First-principles data

Within HSE, NaAuTe2 (space group P4/mbm, tetragonal) is found to have a theoretical band gap of 0.77 eV.
Within HSE, Lu2O2Se (space group P-3m1, trigonal) is found to have a theoretical band gap of 3.00 eV.
Within HSE, Rb2KCu3P2 (space group R-3m) is found to have a theoretical band gap of 2.10 eV.
KPdPtZn3 (space group P-6m2) was studied in r²SCAN, where its theoretical band gap equals 0.00 eV.